tetragonal PtPdSi [#129] / revTPSS / electronic density of states near the Fermi level (within about 0.4 eV): 0.218 states/eV per atom
triclinic Sc6P3As2Sb [#2], Mg_{Sc} center (next to 2 As, 3 P and 1 Sb), 1 in 18 / DFT-r2SCAN / electronic density of states near the Fermi level (within about 0.4 eV): 0.166 states/eV per atom
rhombohedral La4Ni3Pb4 [#146], Ni_{La}^{0} center (7-fold site), 33-atom cell / DFT-HSE06 / electronic density of states near the Fermi level (within about 0.4 eV): 0.502 states/eV per atom
orthorhombic Ti3CrN4 [#47], Mn_{Ti} center (site 2 of 2), 1 in 12 / DFT-HSE06 / electronic density of states near the Fermi level (within about 0.4 eV): 0.214 states/eV per atom / spin polarisation in the vicinity of the Fermi level: -32.12 % / total spin moment ms of the cell: 14.28 Bohr magnetons / maximum site-projected spin moment: 4.064 Bohr magnetons